Simulation summary

r²SCAN predicts that C2Eu (#139) ((001) biaxial strain, ε = +3%) has a lowest optical phonon frequency at Γ (imaginary shown as negative) of 187.0 1/cm.
r²SCAN+D3(BJ) gives BS (P-3m1) (on the lattice of BSe) a lowest optical phonon frequency at Γ (imaginary shown as negative) of 203.7 1/cm.
r²SCAN predicts that AgAu4In (#12) (+1.6% [001] uniaxial strain) has a lowest optical phonon frequency at Γ (imaginary shown as negative) of 39.48 1/cm.
vdW-DF gives MgTe (#166) a lowest optical phonon frequency at Γ (imaginary shown as negative) of 60.34 1/cm.
GGA-PBEsol gives Au2AgPdIn2 (C2) (remark: doubtful: the cells may differ in a second way, such as a distortion that only some of them made, so their differences needn't come from the stated change) a lowest optical phonon frequency at Γ (imaginary shown as negative) of 50.43 1/cm.
PET-OMat-S (machine-learned potential) gives Cu4Hg (#87) (+1% [110] uniaxial strain) a lowest optical phonon frequency at Γ (imaginary shown as negative) of 96.59 1/cm.
GGA-PBEsol gives NaCaHgSb (F-43m) a lowest optical phonon frequency at Γ (imaginary shown as negative) of 56.79 1/cm, a directionally averaged lattice thermal conductivity κ_L at 300 K of 0.833 W/m·K and an isotopically pure lattice thermal conductivity κ_pure at 300 K, averaged over x, y and z of 0.835 W/m·K.
PET-MAD-S 1.6 (machine-learned potential) predicts that Cu2GeMg4Sn (#187) has a lowest optical phonon frequency at Γ (imaginary shown as negative) of 39.24 1/cm.
rVV10 predicts that 2H-NbSe2 (P63/mmc) (+4.5% shear strain between [1-100] and [0001]) has a lowest optical phonon frequency at Γ (imaginary shown as negative) of 12.39 1/cm.
HSEsol predicts that BaRuAs (P4/nmm) has a lowest optical phonon frequency at Γ (imaginary shown as negative) of 65.55 1/cm.
GGA-PBEsol predicts that Al3GaSb4 (#115) has a lowest optical phonon frequency at Γ (imaginary shown as negative) of 51.29 1/cm, a directionally averaged lattice thermal conductivity κ_L at 300 K of 31.99 W/m·K, a κ_L perpendicular to c at 300 K of 32.40 W/m·K, a c-axis lattice thermal conductivity at 300 K of 31.17 W/m·K and an isotopically pure lattice thermal conductivity κ_pure at 300 K, averaged over x, y and z of 32.54 W/m·K.
GGA-PBEsol predicts that Cs2CaCd2S4 (C2/m) (+2.4% uniaxial strain along [100], other dimensions held) has a lowest optical phonon frequency at Γ (imaginary shown as negative) of 39.36 1/cm, an average high-frequency dielectric constant of 4.753 and a directionally averaged long-wavelength refractive index of 2.180.
r²SCAN predicts that BaMgAu2Sn (I-4m2) has a lowest optical phonon frequency at Γ (imaginary shown as negative) of 54.12 1/cm.
GGA-PBEsol predicts that Co2Fe3Pt (#65) has a lowest optical phonon frequency at Γ (imaginary shown as negative) of 136.1 1/cm.
GGA-PBEsol gives BaS4Sn2Sr (#10) a lowest optical phonon frequency at Γ (imaginary shown as negative) of -47.25 1/cm.
AM05 gives BiCd3ClI2 (#6) a lowest optical phonon frequency at Γ (imaginary shown as negative) of 10.31 1/cm.